{"compound": "ZrCuIn", "space_group": "F-43m", "method": "r²SCAN", "structural energy difference, ZrBeSi prototype minus this structure [meV/atom]": 49}
{"compound": "BiIr5", "space_group": "C2/m", "method": "r²SCAN", "ρ_calc [g cm⁻³]": 18.24, "decomposition energy ΔE_d (compound minus competing phases) [meV/atom]": 56, "cohesive energy [eV/atom]": 6.28, "density of states at the Fermi level [per eV per atom]": 0.84}
{"compound": "Al2MnSn", "space_group": "P1", "method": "r²SCAN", "total magnetic moment per atom [μB per atom]": 0.00}
{"compound": "Nb3Fe2CoC", "space_group": "Fd-3m", "method": "r²SCAN", "total magnetic moment per atom [μB per atom]": 0.95}
{"compound": "BiGeSe4", "space_group": "P21/c", "method": "r2SCAN+rVV10", "ρ_calc [g cm⁻³]": 5.59, "decomposition energy ΔE_d (compound minus competing phases) [meV/atom]": 41, "cohesive energy [eV/atom]": 3.19}
{"compound": "Ir2AsP3", "space_group": "P21", "method": "r2SCAN+rVV10", "gravimetric O2 uptake in the first step [%]": 10.9}
{"compound": "GaO5RuSr", "space_group": "C2/c", "method": "r²SCAN", "total magnetic moment per atom [μB per atom]": 0.00}
{"compound": "CCrMoTa", "space_group": "P4/nmm", "method": "r²SCAN", "heat of formation [eV/atom]": -0.34}
{"compound": "AlBe4Mn", "space_group": "P63mc", "method": "r²SCAN", "largest local moment [μ_B]": 2.80, "J_s [T]": 0.00, "Fermi-level spin polarization magnitude [%]": 0.00, "magnetic energy difference ΔE = E_other − E_FM (lowest-energy other order) [meV per magnetic atom]": -96}
{"compound": "LaTi4Pd2", "space_group": "P-3m1", "method": "r²SCAN", "total magnetic moment per atom [μB per atom]": 0.00}
{"compound": "C5Co2CuTi5", "space_group": "P4/mmm", "system": "double counting: fixed, bands: pbesol, kelvin: 600", "method": "PBEsol+DMFT at 600 K with a fixed double counting, paramagnetic", "E_g (DMFT, paramagnetic) [eV]": 0.0, "m*/m_band (DMFT)": 2.29, "DMFT Sommerfeld coefficient C_el/T per formula unit [mJ/(mol K²)]": 45.5, "largest dynamically screened local magnetic moment along a single axis in the paramagnetic phase (DMFT) [μ_B]": 0.92, "largest equal-time local moment along one axis in DMFT [μ_B]": 1.61}
{"compound": "Fe2O6SrTe", "space_group": "Cmc21", "method": "r²SCAN", "heat of formation [eV/atom]": -1.84}
{"compound": "O4RuTi", "space_group": "P21/c", "method": "r2SCAN+U", "bulk modulus B_0 [GPa]": 252}
{"compound": "Co4Si2Y", "space_group": "P42/mnm", "system": "(201) facet", "method": "r²SCAN", "E_vac − E_F [eV]": 4.09}
{"compound": "Cr3SiV2", "space_group": "P-3m1", "method": "r²SCAN", "largest local moment [μ_B]": 2.32, "J_s [T]": 0.34, "Fermi-level spin polarization magnitude [%]": 39}
{"compound": "Ni3O5V", "space_group": "P63/mmc", "method": "r2SCAN+U", "remark": "the magnetic order is undecided", "largest local moment [μ_B]": 1.68, "J_s [T]": 0.00, "Fermi-level spin polarization magnitude [%]": 0.00, "magnetic energy difference ΔE = E_other − E_FM (lowest-energy other order) [meV per magnetic atom]": -61}
{"compound": "iron(II) molybdate (FeMoO4)", "space_group": "P2/c", "system": "start: r²SCAN+U", "method": "spin-polarised G₀W₀@r2SCAN+U (with r2SCAN+U's spin-orbit coupling added)", "SOC-corrected offset of the lowest empty d level above the CBM in one-shot GW starting from r2SCAN+U [eV]": 0.00}
{"compound": "CN4Zr2", "space_group": "P21/c", "method": "derived from r2SCAN and from the RPA on formation and cohesion (on r2SCAN's orbitals)", "RPA–DFT formation energy discrepancy [eV/atom]": 0.17}
{"compound": "Cu2HgO3", "space_group": "C2/c", "method": "r²SCAN", "total magnetic moment per atom [μB per atom]": 0.00}
{"compound": "N2TiZr2", "space_group": "C2/m", "method": "isotropic Eliashberg theory in r2SCAN", "isotropic Eliashberg T_c (r2SCAN) [K]": 0.1}
{"compound": "AlMnRuTi", "space_group": "F-43m", "method": "r2SCAN+rVV10", "largest local moment [μ_B]": 3.06, "J_s [T]": 0.00, "Fermi-level spin polarization magnitude [%]": 0.00, "magnetic energy difference ΔE = E_other − E_FM (lowest-energy other order) [meV per magnetic atom]": -31}
{"compound": "BaLaTaO5", "space_group": "P212121", "system": "no spin", "method": "r²SCAN", "computed E_g^dir [eV]": 4.50}
{"compound": "HgIn3LiSb4", "space_group": "P-43m", "system": "start: HSE06", "method": "G₀W₀@HSE06 with spin-orbit coupling", "energy margin of the class assignment at the G0W0 level [eV]": 0.23, "signed inversion gap at the G0W0 level (negative when bands are inverted) [eV]": -0.23, "lasting inversion energy from one-shot GW [eV]": -0.23}
{"compound": "AuBaGaO4", "space_group": "P2/c", "method": "r²SCAN", "ρ_calc [g cm⁻³]": 6.70, "cohesive energy [eV/atom]": 4.46}
{"compound": "Rb3S2Se", "space_group": "P-62m", "method": "r2SCAN+rVV10", "total magnetic moment per atom [μB per atom]": 0.00}
{"compound": "Pd3Ru2Sb5", "space_group": "P212121", "system": "no spin", "method": "r2SCAN+rVV10", "ρ_calc [g cm⁻³]": 9.66, "cohesive energy [eV/atom]": 4.39, "density of states at the Fermi level [per eV per atom]": 0.437}
{"compound": "O7PTmW", "space_group": "P212121", "method": "r2SCAN+rVV10", "volume [Å3/atom]": 12.2}
{"compound": "Cu3S3TlZn", "space_group": "Pmm2", "method": "HSE", "computed E_g^dir [eV]": 1.74}
{"compound": "Co2PbPd5SSe", "space_group": "I4mm", "method": "r²SCAN", "total magnetic moment per atom [μB per atom]": 0.29}
{"compound": "Na2HgSn", "space_group": "Cmcm", "system": "(111) surface", "method": "r²SCAN", "surface energy per unit area [J/m^2]": 0.40}
{"compound": "Be3CuTi2", "space_group": "P63/mmc", "method": "r²SCAN", "rigidity modulus [GPa]": 98, "modulus of elasticity in tension [GPa]": 237}
{"compound": "C2O5Rh", "space_group": "Pca21", "method": "HSE06+D3", "volume [Å3/atom]": 13.5}